Calculated properties

We ran PBE on Cr2WMoN4 (P3m1) and found that its DOS within ~0.4 eV of EF is 0.594 states/eV per atom. When Hf5ZrN6 (P2/m) (+1% biaxial strain in the (001) plane) is calculated with r2SCAN, the DOS within ~0.4 eV of EF is 0.281 states/eV per atom, the total energy per atom referenced to zero strain is 3.430 meV atom⁻¹ and the mean in-plane stress σ∥ (positive = tensile) is 4.879 GPa. When YTaAg2Cu8 (R3m) (+2% (0001) biaxial strain) is calculated with PBE, the DOS within ~0.4 eV of EF is 0.466 states/eV per atom, the total energy per atom referenced to zero strain is 8.066 meV atom⁻¹ and the mean in-plane stress σ∥ (positive = tensile) is 4.329 GPa. When Pb3Si3C4Ge2 (P3m1) (under 20 GPa pressure) is calculated with PBE, the DOS within ~0.4 eV of EF is 0.170 states/eV per atom.